crystal  space group  system  theory  remark  work function Φ [eV]
(100)-oriented CuIr<sub>8</sub> surface  No. 139  12.1 Å film  PBEsol  -  5.04
(001)-oriented PdRu<sub>5</sub>Zr<sub>6</sub> surface  No. 71  20.7 Å film  HSE06  -  4.14
(110)-oriented Ba<sub>2</sub>GaSn<sub>6</sub> surface  No. 225  14.4 Å film  r2SCAN  -  3.40
HfTe2  R-3m  sheet, 1 layer  LDA  doubtful  4.96
(110)-oriented Al<sub>5</sub>Pt<sub>4</sub>Rh surface  No. 83  14.3 Å film  PBEsol  -  4.55
(110)-oriented CoNiSi surface  No. 62  5.9 Å film  vdW-DF-cx  -  4.64
CaLaPdAu  -  (110) film, about 10 Å thick, with Ag for the outermost Au  SOGGA  -  2.73
(11-20)-oriented C<sub>2</sub>GaTa<sub>4</sub>Zn surface  No. 187  4.6 Å film  optB88-vdW  -  3.99
In<sub>2</sub>Rh<sub>2</sub>Sn  -  thin film exposing the (10-10) face, about 8 Å thick (on the ordered crystal's own axes), with Pb for the outermost In  optB88-vdW  -  4.24
HfSTe  -  Lu substituting for Hf (LuHf) (12-fold site) in a sheet, 1 in 12  r2SCAN+D3(BJ)-ATM  doubtful  5.43
(100)-oriented Ag<sub>7</sub>Cu<sub>2</sub> surface  No. 2  19.2 Å film  HISS  doubtful: a label or description may not fit the structure that was computed  4.05
(010)-oriented Fe<sub>2</sub>Ir surface  No. 63  13.2 Å film  HSE06  not the ground state; doubtful  4.41